Calculated properties

At the r²SCAN+rVV10 level, a surface Hf atom (bonded to 6 O, and to O of the adsorbate; 1.6 Å below the adsorbate-free surface's top heavy atom) beside the adsorbed product of the step O-GaEt2* + H2O → O-GaEt(OH)* + C2H6 (earlier: GaEt3 binds at O-H and loses Et as C2H6) on hydroxylated (-111) surface of monoclinic HfO$_{2}$ with 2.3 terminal and 2.3 bridging OH groups per nm² (at a coverage of 0.76/nm²) (remark: the product may have lower forms) shows a min. Hf-O bond distance of 2.07 Å, a longest Hf-O bond distance of 2.29 Å and a surface–adsorbate Hf–O bond length of 2.20 Å.